Calculations on Al3P2Sb (space group Imm2) with TASK yield a computed widest gap near the Fermi level of 1.475 eV and a computed gap between filled and empty levels of 1.475 eV.